DFT results

| Crystal | Symmetry | System | Method | Remark | Orientationally averaged effective hole mass (harmonic average) [m_e] |
|---|---|---|---|---|---|
| NaSrHfNbO6 | F-43m | +2% biaxial strain in the (001) plane | r2SCAN | doubtful | 1.498 |
| La2TiGeO7 | Cmc21 | +4.5% shear strain between [001] and [100] | PBEsol | doubtful | 2.843 |
| ScGaO3 | C2/c | - | PBEsol | - | 2.270 |
| ordered Hf0.5Zr0.25Ti0.25O2 | Pm | - | PBEsol | - | 2.660 |
| SrPb2Te3 | P-3m1 | - | PBEsol | - | 0.231 |
| Rb2PdHg2Cl8 | C2/m | - | SCAN+rVV10 | doubtful | 6.192 |
| CF4 | Cmc21 | at 1 GPa | rev-vdW-DF2 | doubtful | 6.457 |
| CsHS | P21/m | - | PBEsol | doubtful | 1.096 |